Computed values

Within TASK on r2SCAN+rVV10 geometries, 2H-stacked MoS₂ (P63/mmc) in which rhenium substitutes for 3.12% of the molybdenum atoms (impurity density 5.8×10²⁰ cm⁻³) (non-SOC calculation, bulk layered phase, ordered array of charge-neutral dopants, undoped lattice constants from r2SCAN+rVV10) (remark: not checked against measurements) is found to have an energy of the conduction valley at K relative to the valley between Γ and K (undoped host) of -0.072 eV and a change on doping in the energy of the conduction valley at K relative to the valley between Γ and K of -0.017 eV.